Calculated properties

[HSE12s] trigonal Mg2Y3Sn intermetallic in P-3m1, #164: density of states within about 0.2 eV of the Fermi level = 0.513 states/eV per atom
[DFT (r2SCAN)] tetragonal calcium bismuth iodide (Ca2BiI) in P4/mmm, #123: density of states within about 0.2 eV of the Fermi level = 0.044 states/eV per atom, shear modulus (Hill average) = 20.43 GPa, Young's modulus (Hill average) = 50.56 GPa, elastic constant C11 = 52.66 GPa, elastic constant C12 = 26.05 GPa, elastic constant C13 = 8.84 GPa
[AM05] Ti2AlC MAX phase in P63/mmc, +3% biaxial strain in the (10-10) plane: density of states within about 0.2 eV of the Fermi level = 0.363 states/eV per atom
[HLE17] rhombohedral titanium indium nitride (Ti2InN) in R3m, #160, -1.5% (11-20) biaxial strain: density of states within about 0.2 eV of the Fermi level = 0.662 states/eV per atom, mean Fermi velocity = 2.259 10⁵ m/s
[rev-vdW-DF2] Ta6Te3S in Amm2 (remark: doubtful): density of states within about 0.2 eV of the Fermi level = 0.629 states/eV per atom
[DFT (PBEsol)] Sc2MnRuCo4C2 in I4/mmm: density of states within about 0.2 eV of the Fermi level = 0.558 states/eV per atom, spin polarisation near the Fermi level = -53.16 %, largest spin moment on one atom = 1.176 μB
[DFT (r2SCAN)] hexagonal hafnium palladium antimonide (HfPdSb) in P-62m, #189, +0.5% (0001) biaxial strain: density of states within about 0.2 eV of the Fermi level = 0.737 states/eV per atom, energy relative to the unstrained cell = 0.387 meV/atom, mean in-plane stress, positive in tension = 0.715 GPa
[DFT (r2SCAN)] rhombohedral MgZnIn2 intermetallic in R-3m, #166, at the lattice parameters of AgZnIn2 (remark: doubtful: the k-mesh, or the interpolation on it, may be too coarse): density of states within about 0.2 eV of the Fermi level = 0.286 states/eV per atom
[rev-vdW-DF2] monoclinic platinum tantalum fluoride (PtTaF6) in C2/m, #12, -2.4% (100) biaxial strain: density of states within about 0.2 eV of the Fermi level = 0.502 states/eV per atom, energy relative to the unstrained cell = 2.390 meV/atom, mean in-plane stress, positive in tension = -0.899 GPa
[DFT (LDA)] SnSi4C in Imm2: density of states within about 0.2 eV of the Fermi level = 0.171 states/eV per atom
[DFT (PBEsol)] monoclinic NiPtAu2Ag4 intermetallic in Pm, #6, +3% (001) biaxial strain: density of states within about 0.2 eV of the Fermi level = 0.498 states/eV per atom, energy relative to the unstrained cell = 19.89 meV/atom, mean in-plane stress, positive in tension = 6.178 GPa
[DFT (PBEsol)] monoclinic Pt2NiAg3 intermetallic in C2/m, #12: density of states within about 0.2 eV of the Fermi level = 0.624 states/eV per atom
[rev-vdW-DF2] trigonal tungsten tin sulfide (W2SnS6) in P3m1, #156, -2% (0001) biaxial strain: density of states within about 0.2 eV of the Fermi level = 0.159 states/eV per atom, energy relative to the unstrained cell = 11.69 meV/atom, mean in-plane stress, positive in tension = -4.535 GPa
[DFT (r2SCAN)] tetragonal ZrIr6Al intermetallic in P4/mmm, #123, uniaxial [001] strain of -2%: density of states within about 0.2 eV of the Fermi level = 0.752 states/eV per atom, energy relative to the unstrained cell = 4.168 meV/atom, uniaxial stress, positive in tension = -4.635 GPa
[DFT (LDA)] tetragonal HgAg5Zn2 intermetallic in I4/mmm, #139 (remark: doubtful: the k-mesh, or the interpolation on it, may be too coarse): density of states within about 0.2 eV of the Fermi level = 0.288 states/eV per atom
[optB88-vdW] hexagonal Ni5Cu intermetallic in P-6m2, #187: density of states within about 0.2 eV of the Fermi level = 1.685 states/eV per atom, spin polarisation near the Fermi level = -77.10 %, largest spin moment on one atom = 0.594 μB